Computed values

Compound; Case; Functional; Remark; Result
tetragonal STO; rhodium-for-titanium substitution, defect charge 0, electron spin 1/2, point symmetry ~C1; hybrid DFT (HSE06); some of the distortion may be the host's own; "total spin-up minus spin-down population of the O atoms 0.34 electrons; total spin-up minus spin-down population of the Rh atoms 0.66 electrons; total spin-up minus spin-down population of the Sr atoms 0.00 electrons; total spin-up minus spin-down population of the Ti atoms -0.01 electrons"
zinc oxide (ZnO); osmium-for-zinc substitution, Q = +1, S = 3/2, point group ~Cs; PBEsol on HSE06 geometries; the ground state is unsure; "total spin-up minus spin-down population of the O atoms 0.84 electrons; total spin-up minus spin-down population of the Os atoms 1.96 electrons; total spin-up minus spin-down population of the Zn atoms 0.19 electrons"
m-zirconium dioxide; platinum-for-zirconium substitution, defect charge -3, electron spin 1/2, point symmetry ~C1; PBEsol on HSE06 geometries; this charge is never the stable one; "total spin-up minus spin-down population of the O atoms 0.34 electrons; total spin-up minus spin-down population of the Pt atoms 0.55 electrons; total spin-up minus spin-down population of the Zr atoms 0.10 electrons"